Simulation summary

Task: estimate the r2SCAN+rVV10 result for silver (100) surface, bare before adsorption, with 12.0 × 10¹⁴ F atoms/cm² adsorbed (1.33 nm² slab cell) (remark: a rebuilt layer, which a real surface needn't reach).
Answer: broken backbonds per supercell 16